[r2SCAN] Y3Mg3CuZn2 [P-62m, hexagonal]: states at the Fermi level per eV per atom of its element (Y 4d) = 1.56, states at the Fermi level per eV per atom of its element (Cu 3d) = 0.058, states at the Fermi level per eV per atom of its element (Zn 3d) = 0.015
[r2SCAN] HfZrCo2 [Fm-3m]: reflectance (450 nm) = 50 %, reflectance (550 nm) = 44 %, reflectance (633 nm) = 44 %, reflectance (650 nm) = 44 %
[r²SCAN+U+rVV10] Rb2CrSnCl6 [C2/m]: energy above hull = 47 meV/atom, density = 3.24 g/cm³, formation energy with spin-orbit coupling = -1.648 eV/atom
[r²SCAN shifted to the HSE06 gap] Ba2ScAlO5 [Cm]: refractive index at long wavelengths = 1.89, electronic permittivity = 3.58, refractive index at 589 nm = 1.93, birefringence at long wavelengths = 0.020, birefringence at 589 nm = 0.026, Abbe number = 33
[HSE06] CdH2Se2O8 [P21/c]: calculated least direct gap = 4.92 eV, calculated band gap with spin-orbit coupling = 4.90 eV
[r2SCAN] MgHf2Pd9 [P4/mmm, tetragonal]: field gradient Vzz (Mg) = 0.18 ×10²¹ V/m², field gradient's asymmetry (Mg) = 0.00, quadrupole coupling size (Mg) = 0.887 MHz, highest NQR line (Mg) = 0.266 MHz
[r²SCAN+rVV10] Ba3BiAs [P2_1/c, monoclinic]: hole mass (at 2° from c) = 1.2 m_e, hole mass (along b) = 1.6 m_e, hole mass (at 2° from the normal to the bc plane) = 7.5 m_e
[r2SCAN] Ba2Cu2ThS5 [C2/m, monoclinic]: mean Bader basin volume (Ba) = 26.2 Å³, mean Bader basin volume (Cu) = 13.8 Å³, mean Bader basin volume (Th) = 20.4 Å³, mean Bader basin volume (S) = 28.0 Å³
[r2SCAN] In10SnS14 [Pm]: distance to the next valence band = 0.07 eV
[r²SCAN+rVV10] MgBrCl [P2_1/m, monoclinic]: field gradient Vzz (Mg) = 0.195 ×10²¹ V/m², field gradient's asymmetry (Mg) = 0.15, quadrupole coupling size (Mg) = 0.939 MHz, highest NQR line (Mg) = 0.280 MHz, field gradient Vzz (Br) = 2.50 ×10²¹ V/m², field gradient's asymmetry (Br) = 0.98
[r2SCAN] GdFe5P3 [Pnma]: band centre from the Fermi level (filled shells, P 3p) = -5.04 eV
[r²SCAN + spin-orbit coupling] C16H12 [P2_1/c, monoclinic]: valence spin splitting = 0.00 meV, valence spin splitting coefficient α = 0.00 eV Å, conduction spin splitting = 0.00 meV, conduction spin splitting coefficient α = 0.00 eV Å
[r2SCAN] BaLaIn [P4/nmm, tetragonal]: elastic constant (C11) = 31.2 GPa, elastic constant (C12) = 24.4 GPa, elastic constant (C13) = 14.9 GPa, elastic constant (C33) = 29.7 GPa, elastic constant (C44) = 10.7 GPa, elastic constant (C66) = 19.5 GPa
[r²SCAN+rVV10] CsNiCl3-type CsCdBr3: hole mass (in the ab plane) = 1.2 m_e, hole mass (along c) = 2.4 m_e
[r²SCAN+rVV10] SrCaBiI [R-3m, rhombohedral]: field gradient Vzz (Sr) = 1.72 ×10²¹ V/m², field gradient's asymmetry (Sr) = 0.00, quadrupole coupling size (Sr) = 12.7 MHz, highest NQR line (Sr) = 2.11 MHz, field gradient Vzz (Ca) = 0.76 ×10²¹ V/m², field gradient's asymmetry (Ca) = 0.00
[r²SCAN shifted to the HSE06 gap] Rb2PdTe3O12 [R-3m, rhombohedral]: refractive index at long wavelengths = 2.03, electronic permittivity = 4.11, refractive index at 589 nm = 2.11, birefringence at long wavelengths = 0.034, birefringence at 589 nm = 0.049, Abbe number = 15